## Br2CrMg2O4 in Amm2, #38
DFT (PBE) results
volumetric mass density: 1.95 g/cm3
energy above the lowest-energy combination of other phases: 44 meV atom⁻¹
energy of cohesion: 4.38 eV atom⁻¹

## Br6LiMnTi in P312, #149
r2SCAN+U+rVV10 results
volume: 26 Å3/atom

## Se4TeTl2 in C2/m, #12
r2SCAN+rVV10 results
calculated electronic band gap: 0.5 eV

## CuPRb2 in Cmcm, #63
HSE06 hybrid DFT results
total magnetic moment per atom: 0.0 μ_B/atom

## Ce2Pt4RhSi3 in P4/nmm, #129
r2SCAN meta-GGA results
remark: the magnetic order is undecided
total magnetic moment per atom: 0.0 μ_B/atom

## BiPoS2Sb in P21/c, #14
HSE06 hybrid DFT results
calculated electronic band gap: 1.3 eV

## CaRu2SiAs in I4mm
linear response in PBEsol results
λ: 0.36

## Cl11Cs7Cu2 in Pmm2, #25
r2SCAN+rVV10 results
total magnetic moment per atom: 0.0 μ_B/atom

## Eu2H2N2Ru in I4/mmm, #139
r2SCAN meta-GGA results
site magnetic moment (max.): 6.30 Bohr magnetons
saturation magnetization: 1.58 T
abs(P(EF)): 75 %

## BiS2Tl in C2/c, #15
r2SCAN+rVV10 results
formation energy from the elements: -0.4 eV atom⁻¹

## AsBiSnTe in R3m, #160
rev-vdW-DF2 results
formation energy from the elements: -0.2 eV atom⁻¹

## As3IrSi3 in R3c, #161
r2SCAN meta-GGA results
formation energy from the elements: -0.3 eV atom⁻¹

## Pa2VRe3 in P63/mmc
r2SCAN meta-GGA results
formation energy from the elements: -0.2 eV atom⁻¹

## RbAlF4 in P4/mbm
r2SCAN+rVV10 results
volumetric mass density: 3.89 g/cm3
energy above the lowest-energy combination of other phases: -28 meV atom⁻¹
energy of cohesion: 5.05 eV atom⁻¹

## KLiMoO4 in P63, #173
r2SCAN meta-GGA results
partial charge on oxygen from Bader analysis: -1.12 e

## O3PbSn in P-31m, #162
r2SCAN meta-GGA results
formation energy from the elements: -1.6 eV atom⁻¹